| Compound | Space group | Case | Theory | Remark | Minimum segregation energy over sites in the planar fault, for the side of the polar fault on which the defect has the lower energy, negative if bound to the fault [eV] | Dopant segregation energy at the most favorable site near the fault, taken from the side of the polar fault with the lower dopant energy, negative values meaning segregation is favored [eV] |
|---|---|---|---|---|---|---|
| cadmium(II) selenide | P6₃mc | Na interstitial at the (0001) I2 stacking fault, charge state +1 | r2SCAN (VASP) | not checked against measurements; uncertain by about 0.01 eV from the potential step across the fault | 0.264 | 0.005 |